[r²SCAN] Ti20Mo4N23 in P4/mmm: cell volume per atom = 10 Å^3/atom